DFT results

We ran r2SCAN meta-GGA on Y$_3$RhIn$_2$Al$_3$ (space group P-62m) and found that its optical dielectric constant (real part, 633 nm) is 2.0 and its absorptive part ε$_2$ of the complex permittivity for 633 nm light is 22. We ran r2SCAN meta-GGA on Ti$_2$TaRh$_5$ (space group Pbam) and found that its position of the reflectivity dip is 540 nm and its reflectivity at the bottom of the spectral dip is 55 %. When BaBiO(BO$_3$) (space group C2/m) is calculated with r2SCAN meta-GGA, the bulk-to-shear modulus ratio is 1.99, the longitudinal acoustic velocity is 3.70 km/s, the sound velocity v$_T$ (shear mode) is 2.03 km/s, the Debye velocity is 2.26 km/s, the θ$_D$ is 269 K and the lower limit of lattice thermal conductivity is 0.69 W/mK. When La$_3$CoSn$_2$ (space group Pnma) is calculated with r2SCAN meta-GGA, the mean Bader effective charge Q$_B$ of La is 1.29 e, the mean Bader effective charge Q$_B$ of Co is -0.75 e and the mean Bader effective charge Q$_B$ of Sn is -1.56 e.